Simulation summary

Within harmonic transition-state theory on RPBE//rev-vdW-DF2, the reaction Si2Cl6* → 2 SiCl3* on Co/Si-terminated CoSi(100) precovered with 2.6 Me-amd per nm² (1.56 nm² cell, Me-amd: N,N'-dimethylacetamidinate) (remark: the barrier may be too high, as the path starts above the reactants' lowest state; the barrier may be too low, as DFT didn't follow the whole path; may be too fast, as any rise to the separated fragments isn't counted; the reactant is unbound in this method, so this means little) is found to have a log10 of the forward rate constant in s⁻¹ at 200 °C of 7.5, a log10 of the forward rate constant in s⁻¹ at 300 °C of 8.7 and a log10 of the forward rate constant in s⁻¹ at 400 °C of 9.5. the aqueous cleavage of the Ti-O bond of TiF3-OTi(OH)3 (a cluster model of TiO2) by water (3 further explicit waters, in pure water, hydrolysis) was studied in LC-ωPBE-D3(BJ)/SMD//B3LYP-D4 (remark: this method missed its lab check; includes the metal's uptake of water; the metal may hold too few waters; forms with a further bridge, which can be much lower, were left out), where its G(reactant complex) − G(separated reactants) at 25 °C equals -38.2 kJ mol⁻¹, its G(TS) − ΣG(isolated reactants) for Ti–O bond cleavage at 25 °C equals 9.2 kJ mol⁻¹ and its ΔG of the product complex vs. separated reactants (25 °C) equals -6.5 kJ mol⁻¹. Within PBEsol, the band of the symmetric N-H stretch of weakly hydrogen-bonded NH2 bonded to Si (one mode per cell) at the reacting site after the step N-H* + HfCl4 → N-HfCl3* + HCl on β-Si3N4(10-10) with 4.5 NH2 and 4.5 NH per nm² (1.3 nm² cell) (remark: the product may have lower forms) is found to have an average bond length for the stretching mode of 1.030 Å. A C atom (bonded to H and 2 C; one of 3 alike) of intact adsorbed pyridine on aminated (001) surface of monoclinic HfO2 with 3.8 bridging NH2 and 3.8 bridging OH groups per nm² (surface concentration Γ = 0.95 nm⁻²) was studied in r²SCAN ΔSCF on r²SCAN+rVV10 geometries (remark: not checked against measurements; the surface is metastable, as it has a lower form; less sure, as electrons probably drifted into a level that the hole pulls down), where its ΔBE(C 1s) relative to C bonded to H and 2 C in gas-phase pyridine, 3-atom average equals -0.50 eV and its final-state (screening) part of the C 1s shift (relative to C bonded to H and 2 C in gaseous pyridine, a mean over 3 such atoms) equals -1.13 eV. Within r²SCAN+rVV10//rev-vdW-DF2, Ir(CH2CHCH2)3* dissociation into Ir(CH2CHCH2)2* and CH2CHCH2* on Ir(111) with 3.7 preadsorbed CH3C per nm² (A = 1.61 nm²) (remark: the same calculation in rev-vdW-DF2 missed its lab check on clean surfaces' barriers) is found to have an activation barrier relative to the adsorbed reactant of 1.08 eV, an Ea,rev (from separately adsorbed products) of 4.04 eV and a transition-state energy relative to the gas-phase reactant of 0.07 eV. Within rev-vdW-DF2, SnSSe(Se-Sn-S)/ZrS2, halfway between AbC AcB and AbC BaC, SnSSe on top and its atoms listed from the bottom (site letters run upward, cations lowercase and anions uppercase, layers constrained to equal in-plane lattice constants) (remark: not checked against measurements) is found to have an electrostatic potential step Δφ across the slab (vacuum above minus below) of -252.8 mV. Within optB88-vdW//rev-vdW-DF2, the reaction SiH3Cl* → SiH2Cl* + H* on Si-terminated PtSi(011) (axes b < a < c) precovered with 6.3 Cl per nm² (A = 1.58 nm²) (remark: the same calculation in rev-vdW-DF2 missed its lab check on clean surfaces' barriers; the clean surface was searched harder than the layer; it binds differently on the clean surface) is found to have an ETS(covered) − ETS(clean), both relative to the gas phase of 0.43 eV. A N-for-O substitution complexed with interstitial H in hexagonal La2O3 (charge -1, spin 1/2, on the O site with 6 La at a mean 2.73 Å, about C3v symmetry, nucleus: N with 1 H at 1.05 Å and 6 La at 2.67 to 2.83 Å, part of the defect, 1.05 Å from the atom with the most spin) was studied in HSE06 (remark: this charge is never the stable one), where its p-orbital spin population in the atom's PAW sphere equals 0.018 electrons.